Computed values

| formula | case | theory | remark | isotropic component of the ⁹¹Zr hyperfine tensor [MHz] |
|---|---|---|---|---|
| m-ZrO2 | Nb_Zr, charge -1, spin 1, about C1 symmetry, nucleus: Zr with 7 O at 2.05 to 2.29 Å, 3.43 Å from the atom with the most spin | PBEsol on HSE06 geometries | hardly checked against measurements for such a metal; the isotropic part is numerically unsure by about 3 MHz; the isotropic part lacks core polarization | -2.56 |